Computed values

Cs$_{2}$KMnI$_{6}$ (space group No. 164) by r2SCAN+U+rVV10 => formation energy -1.26 eV per atom
PdPt6Zn5 (space group Immm) by r2SCAN => mean interband ε2 from 800 to 2500 nm 33
thio-LISICON Li$_{4}$GeS$_{4}$ by r2SCAN => electron density of states mass 1.3 m_e, effective density of conduction states at 300 K 3.7e+19 per cm³, distance to the next conduction band 0.04 eV, hole mass 1.6 m_e, hole density of states mass 2.1 m_e, effective density of valence states at 300 K 7.6e+19 per cm³
CeTiF$_{6}$ (space group No. 71) by r2SCAN+U => electron mass (along b) 4.2 m_e, electron mass (along a) 28 m_e, electron mass (along c) 37 m_e
ZrTiCuIn (space group No. 99) by r2SCAN => quadrupole coupling size (Ti) 5.84 MHz, highest NQR line (Ti) 1.25 MHz, field gradient Vzz (Cu) 1.71 ×10²¹ V/m², field gradient's asymmetry (Cu) 0.00, quadrupole coupling size (Cu) 9.09 MHz, highest NQR line (Cu) 4.54 MHz
Ca$_{3}$SiO (space group No. 74) by r2SCAN => distance to the next valence band 0.00 eV
Y5Sc3As8 (space group R-3m) by r2SCAN => nearest neighbours (Sc–As) 2.79 Å, nearest neighbours (Y–As) 2.85 Å
C$_{10}$H$_{8}$BrNO$_{2}$ (space group No. 2) by r2SCAN+rVV10 => hole mass (at 7° from a) 1.4 m_e, hole mass (at 14° from [111]) 1.8 m_e, hole mass (at 10° from [01−1]) 3.0 m_e
Sr$_{2}$InGa$_{2}$ (space group No. 12) by r2SCAN => plasma frequency 2.62 eV, rms Fermi velocity 4.09 ×10⁵ m/s, resistivity times mean free path 31.7 ×10⁻¹⁶ Ω m², lowest plasma frequency 1.88 eV, highest plasma frequency 3.35 eV, resistivity times mean free path along best axis 19.0 ×10⁻¹⁶ Ω m²
Cs$_{2}$RbSn$_{2}$Br$_{7}$ (space group No. 139) by r2SCAN+rVV10 => nearest neighbours (Sn–Br) 2.88 Å, nearest neighbours (Cs–Br) 3.54 Å, nearest neighbours (Rb–Br) 3.98 Å
RbCrUO$_{6}$(NO$_{3}$) (space group No. 14) by r2SCAN => elastic constant (C44) 7.5 GPa, elastic constant (C55) 13.9 GPa, elastic constant (C66) 8.8 GPa, elastic constant (C15) -2.2 GPa, elastic constant (C25) 1.9 GPa, elastic constant (C35) -12.5 GPa
Ce$_{3}$Ni$_{13}$B$_{2}$ (space group No. 191) by r2SCAN => electrons per atom (filled shells, B 2p) 2.6, band centre from the Fermi level (filled shells, B 2p) -4.42 eV
LaNiC$_{2}$ (space group No. 9) by r2SCAN => states at the Fermi level per eV per atom of its element (La 5d) 0.60, states at the Fermi level per eV per atom of its element (La 4f) 0.076, states at the Fermi level per eV per atom of its element (Ni 3d) 0.48, states at the Fermi level per eV per atom of its element (C 2p) 0.16
KIrZnH6 (space group P312) by r2SCAN => field gradient Vzz (K) -2.36 ×10²¹ V/m², field gradient's asymmetry (K) 0.00, quadrupole coupling size (K) 3.44 MHz, highest NQR line (K) 1.72 MHz, field gradient Vzz (Zn) 11.2 ×10²¹ V/m², field gradient's asymmetry (Zn) 0.00
K$_{3}$TeI$_{7}$ (space group No. 8) by r2SCAN+rVV10 => electrons per atom (filled shells, K 3p) 6.0, band centre from the valence band top (filled shells, K 3p) -13.07 eV, electrons per atom (filled shells, Te 5s) 2.0, band centre from the valence band top (filled shells, Te 5s) -11.43 eV, electrons per atom (filled shells, Te 5p) 3.3, electrons per atom (filled shells, I 5p) 5.4
LiLaBiH (space group No. 129) by r2SCAN => nearest neighbours (La–H) 2.49 Å, nearest neighbours (Li–Bi) 2.86 Å